DFT results

Calculations on tetragonal Cs₂CuAuCl₆ in I4/mmm with DFT (r2SCAN) yield a ΔEf of -1.34 eV/atom.